First-principles data

[SCAN+rVV10] HfS₂Br₂ (C2/m), freestanding sheet, 2-layer slab: electron affinity χ = 4.3 eV
[LDA] TaNbMo₂Se₈ (tantalum niobium molybdenum selenide) (Cm): mean density of states in a window of roughly ±0.4 eV centred on EF = 0.569 states/eV per atom
[PBEsol] Nb₂VWC₃ (niobium vanadium tungsten carbide) (R3m), neutral Nbᵢ center, 28-site supercell, all Δμ = 0 relative to the elemental phases (remark: doubtful: a label or description may not fit the structure that was computed): formation enthalpy = 4.3 eV
[HSE06] ordered Hf₀.₂₅Zr₀.₇₅O₂ (C222), neutral V_O center (site 3 of 3), 36-site supercell, all Δμ = 0 relative to the elemental phases: formation enthalpy = 6.6 eV
[mBEEF] intermetallic Hf₂Co₂Zn (010) (Immm), 10.3 Å thick film: mean density of states in a window of roughly ±0.2 eV centred on EF = 0.740 states/eV per atom
[r2SCAN] intermetallic BaCaMg (C2/m), Zn_Mg center, 1 out of 12 (remark: doubtful: the average over energy may be far from the value at the Fermi level itself, and can even change the other way): mean density of states in a window of roughly ±0.4 eV centred on EF = 1.160 states/eV per atom
[PBEsol] intermetallic Sc₂Pd₂Pb (P4/mbm), neutral Nᵢ center, 30-site supercell, all Δμ = 0 relative to the elemental phases (remark: doubtful): formation enthalpy = -0.8 eV
[PBEsol] TiIrCoSi (titanium iridium cobalt silicide) (F-43m), (110) surface, 4.2 Å thick film (remark: not the ground state): mean density of states in a window of roughly ±0.2 eV centred on EF = 0.860 states/eV per atom, highest spin magnetic moment among all atomic sites = 0.000 μB